DFT results

Compound	Case	Theory	Remark	Result
amorphous InGaZnO4 of low density (5.24 g/cm³)	O atom (bonded to 1 In, 1 Ga and 1 Zn at 1.85 to 2.08 Å), defect-free, quenched sample 8	r2SCAN with semicore states	such values missed their lab check; a learned potential made the glass	C_Q(¹⁷O) 4.74 MHz
a-SiO$_{2}$ (4.1 OH/nm²)	reaction O-[C3H9Si]* + MoOF4 → O-MoOF3* + [C3H9Si]F at a full inhibitor layer of (dimethylamino)trimethylsilane (bound by SiMe3(NMe2) + H* → SiC3H9* + C2H7N; 2.8 per nm²), less one molecule per cell,, 1.45 nm² cell	r2SCAN+rVV10	one patch of a glass that a learned potential made; the slab has a lower form	d$_{TS}$(Si–F), reacting atoms 1.95 angstrom; d$_{TS}$(Mo–O), reacting atoms 2.11 angstrom; d$_{TS}$(Si–O), reacting atoms 2.01 angstrom; d$_{TS}$(Mo–F), reacting atoms 2.02 angstrom
m-hafnium oxide	copper replacing hafnium, net spin 2 μB at charge -1 and 1 μB at charge -2, in a metastable form at charge -2	HISS	the spin is unsure	mass-weighted atomic displacement between the relaxed -1 and -2 charge states 2.17 amu^½ Å; peak atomic displacement for the -1/-2 charge-state pair 0.17 angstrom
bare Ru(0001)	HfI4 adsorbed on a full inhibitor layer of aniline (bound by aniline → C6H6N* + ½ H2; 1.9 per nm²), less one molecule per cell,, 1.57 nm² cell	optB88-vdW//r2SCAN+rVV10	not checked against measurements	ΔE$_{ads}$ for the molecularly adsorbed state (negative = stable) -4.43 eV
Si(100) slab with HF uptake of 3.4 molecules per square nanometre, built from the bare p(2×2) surface with buckled dimers	1.18 nm² cell	r2SCAN+rVV10	this method missed its lab check on level shifts	highest occupied state of the slab relative to the vacuum level -5.95 eV; E$_{CBM}$ − E$_{vac}$ of the slab -4.61 eV
Mo(C6H6)(CO)3 adsorbed on Mo(110) precovered with 11.4 O per nm²	1.75 nm² cell	RPBE//rev-vdW-DF2	the same calculation in rev-vdW-DF2 missed its lab check on clean surfaces; the layer rearranges into a higher form than its reference, and a lower one may exist; it may split as it lands; the layer has a lower arrangement that the search missed	change in adsorption energy relative to the clean surface (positive = weaker binding) 3.92 eV
surface reaction cyclo[CH(SiH)CHCHCHCH]* → cyclo[CH(Si)CHCHCHCH]* + H* over the Si-terminated (111) plane of CoSi$_{2}$	-	RPBE//rev-vdW-DF2	not checked against measurements	ΔE$_{rxn}$ (species adsorbed separately) -0.43 eV